Simulation summary

| crystal | symmetry | system | method | defect formation energy [eV] |
|---|---|---|---|---|
| Nb5Ta6 | C2/m, No. 12 | neutral Ta vacancy (VTa) (site 3 of 3), 33-atom cell, Ta-rich | DFT-PBEsol | 3.09 |